According to r2SCAN+SOC, monoclinic cesium rubidium bromide Cs3RbBr8 [Cm, No. 8] has a ΔE_mix vs. C2/m CsBr2 and C2/m RbBr2 of 2.382 meV atom⁻¹.